Simulation summary

Within r2SCAN, Al2O2Te (Cmc2_1) is found to have a formation energy of -2.2 eV/atom.

Li2PtAu (Imm2) was studied in r2SCAN, where its formation energy equals -0.5 eV/atom.

HgGaF4 (P-1) was studied in HSE06, where its formation energy equals -2.3 eV/atom.

Within r2SCAN, K4O(O2) (I4/mcm) is found to have a formation energy of -1.2 eV/atom.

Within r²SCAN+rVV10, LiTlTe2 (I-42d) is found to have a formation energy of -0.5 eV/atom.

Within r2SCAN, L12 ScGa3 is found to have a formation energy of -0.5 eV/atom.

Measurements on LaMg (Pm-3m) find a formation enthalpy of -4.3 kcal/mol (298 K). Within r2SCAN, B2 LaMg (Pm-3m) is found to have a formation energy of -0.1 eV/atom.

Within r2SCAN, SrGa3Ge (I4mm) is found to have a formation energy of -0.4 eV/atom.

Within PBEsol, Sc2GaO3(BO3) (C2/m) is found to have a formation energy of -2.9 eV/atom.

HfZrCl2 (R3m) was studied in r²SCAN+rVV10, where its formation energy equals -1.6 eV/atom.

Within vdW-DF-cx, CaPb2Cl6 (P-62m) is found to have a formation energy of -1.7 eV/atom.

LiOs2Si2 (I4/mmm) was studied in r2SCAN, where its formation energy equals -0.2 eV/atom.

Within r²SCAN+rVV10, AsSI (Pna2_1) is found to have a formation energy of -0.2 eV/atom.

In the lab, ZrCl3 (phase not stated) shows a formation enthalpy of -1.851 eV/atom (298 K). Within PBE, ZrCl3 (P6_3/mcm) is found to have a formation energy of -1.8 eV/atom.

Experimentally, Nb2O5 (phase not stated) has a formation enthalpy of -463.2 kcal/mol, or -2.869 eV/atom (298 K). Nb2O5 (Amm2) was studied in r2SCAN, where its formation energy equals -2.8 eV/atom.

Within r2SCAN, RbHClF (R3m) is found to have a formation energy of -1.9 eV/atom.

Within PBE, Ca2MgTl3 (P4/mmm) is found to have a formation energy of -0.3 eV/atom.

Within r²SCAN+rVV10, ScCl2F (Immm) is found to have a formation energy of -3.1 eV/atom.

Within r2SCAN, K3InBiAs (Pmc2_1) is found to have a formation energy of -0.5 eV/atom.

CuTlGe2P4 (I-4) was studied in r2SCAN, where its formation energy equals -0.1 eV/atom.

AlSbO4 (Pnc2) was studied in HSE06, where its formation energy equals -2.1 eV/atom.

Li3Zn (P-4m2) was studied in r2SCAN, where its formation energy equals -0.1 eV/atom.

ZnSiSbAs (Cc) was studied in r²SCAN+rVV10, where its formation energy equals -0.1 eV/atom.

Hf4NiP2Te2 (P-3m1) was studied in r²SCAN+rVV10, where its formation energy equals -1.0 eV/atom.

Within HSE06+D3, SiAsH (P3m1) is found to have a formation energy of 0.0 eV/atom.

Ta2NbN5 (Cmcm) was studied in r2SCAN, where its formation energy equals -1.2 eV/atom.

Li5NiCuSi2 (P3m1) was studied in r2SCAN, where its formation energy equals -0.3 eV/atom.

Within HSE06, Hg3Ta2F12 (C2/m) is found to have a formation energy of -2.8 eV/atom.

LiLaSb2 (P4/nmm) was studied in r²SCAN+rVV10, where its formation energy equals -1.1 eV/atom.

Measurements on SnS (Pnma) find a formation enthalpy of -100 kJ/mol (298 K). Within vdW-DF-cx, SnS (Pnma) is found to have a formation energy of -0.5 eV/atom.

Within r²SCAN+rVV10, LiInSi2As4 (I-4) is found to have a formation energy of -0.3 eV/atom.

Li2PdF (R-3m) was studied in r2SCAN, where its formation energy equals -1.7 eV/atom.